DFT results

monoclinic Y2InAlN4 (space group Pm, No. 6), neutral vacant aluminum site, 32 atoms per supercell, pure elements as reference
functional: DFT (r2SCAN)
defect formation enthalpy ΔH_f: 7.7 eV

Ti4Al3 (space group Cmmm), Zn substituting for Al, 1 in 12
functional: DFT (PBEsol)
density of states within about 0.4 eV of the Fermi energy: 0.714 states/eV per atom